{"formula": "tetragonal Ag4Te4Ti", "sg": "I-42m", "case": "(110) in-plane biaxial strain of -4.5%", "xc": "BLYP", "volume [Å³/atom]": 31.4}